First-principles data

Crystal & Space group & Case & Functional & Density of states within about 0.4 eV of the Fermi level [states/eV per atom] \\
\hline
rock-salt titanium carbide & - & - & GGA-PBEsol & 0.162 \\
Sc$_{3}$S$_{2}$ & R$\bar{3}$m, #166 & neutral vacancy on the S sublattice (VS), 35-atom supercell & r²SCAN & 0.778 \\
PdLa$_{2}$Ge$_{2}$ & C2/m, #12 & Pt atom occupying a Pd lattice site (PtPd), 1 of 6 replaced & N12 & 0.694 \\
InAg$_{3}$Mg$_{2}$ & Cmmm, #65 & Ga atom occupying an In lattice site (GaIn), Ga doping level: 16.7% & HSE & 0.210 \\
MoNbTa$_{2}$S$_{8}$ & Pmm2, #25 & Br atom occupying a S lattice site (BrS) (next to 2 Mo and 1 Ta), 1 of 16 replaced & r2SCAN+D3(BJ) & 0.421 \\
Cu$_{3}$YO$_{4}$ & Pm$\bar{3}$n, #223 & neutral native O interstitial (O$_{i}$), 32-atom supercell & r²SCAN & 0.384 \\
Ca8Sb5Te & I-4 & - & LAK & 0.457 \\
Ta$_{6}$C$_{3}$N & R3, #146 & - & r2SCAN+SOC & 0.365 \\
Sn$_{2}$Si$_{7}$C & R3m, #160 & - & r2SCAN+rVV10+SOC & 0.106 \\
CdPb$_{2}$S$_{2}$Se & I4/mmm, #139 & - & optB88-vdW & 0.138 \\
Rh3Zn & I4/mmm & - & HSE12s & 0.549 \\
Ni$_{2}$Hf$_{3}$Ge$_{4}$ & C2/m, #12 & - & GGA-PBEsol & 0.444 \\